crystal  space group  system  functional  remark  result  expt.
FeB  P-6m2  -  DFT (r2SCAN)  -  lattice constant a 2.632 Å; lattice constant c 2.673 Å; density 6.901 g/cm³; mean distance to the nearest neighbour 2.024 Å; mean distance from Fe to its 6 nearest neighbours 2.024 Å  FeB (Pnma): density = 6.75 g/cm³
TlGeI3  Pnma  Mg_Tl, substituted fraction x = 1/8  r2SCAN+rVV10  -  substitution energy 0.69 eV  -
ScAgCuIn  F-43m  (110) surface, thickness t = 11.5 Å  r2SCAN+D3(BJ)  -  density of states within about 0.2 eV of the Fermi level 0.505 states/eV per atom  -
SrCuPtGe2  I-4m2  -  hybrid DFT (HSE06)  -  density of states within about 0.2 eV of the Fermi level 0.396 states/eV per atom  -
GaAl5P3Sb3  Pmm2  neutral V_Al (next to 4 P), supercell size: 24 atoms  DFT-PBEsol  doubtful: the moment doesn't fit the electron count, so bands are partly filled on this k-mesh  net spin moment of the cell 0.728 μB; largest spin moment on one atom 0.068 μB  -
full-Heusler HfNi2Sn  Fm-3m  Ta substituting for Hf, 1 in 8  MS0  -  density of states within about 0.4 eV of the Fermi level 0.462 states/eV per atom  -
NiBiSe  P213  neutral Bi_Ni, supercell size: 24 atoms  DFT (r2SCAN)  -  density of states within about 0.4 eV of the Fermi level 0.417 states/eV per atom  -
LiNbO3-type zinc tin trioxide  -  Zr_Sn, substituted fraction x = 1/8  DFT-PBEsol  -  substitution energy -5.00 eV  -
Ba3Sr4O7  Immm  P substituting for O (site 4 of 4), 1 in 14  DFT-PBEsol  -  substitution energy 5.37 eV  -
Ba2SrPd4Bi3  C222  -  mBEEF  -  density of states within about 0.4 eV of the Fermi level 0.462 states/eV per atom  -
MgZr3Pt2PdAl2  Amm2  (010) surface, 18.6 Å film  DFT (r2SCAN)  -  work function 3.86 eV  -
W2OsTe4  P-1  -  DFT-PBEsol  -  calculated band gap 0.21 eV  -
Sn8Se7S  P1  -  rev-vdW-DF2  -  formation energy -0.49 eV/atom  -
AuAl  P4/nmm  (001) surface, 5.3 Å film  hybrid DFT (HSE06)  -  calculated band gap 0.00 eV  bulk AuAl (monoclinic B31, P21/m): band gap = 0 eV (metallic, no gap)
Pd5AgSn3  P63/mcm  (11-20) surface, thickness t = 7.9 Å  hybrid DFT (HSE06)  -  calculated band gap 0.00 eV  -
LaZnGa3  -  (100) film, about 9 Å thick, with Al for the outermost Ga  MVS  -  work function 4.23 eV  -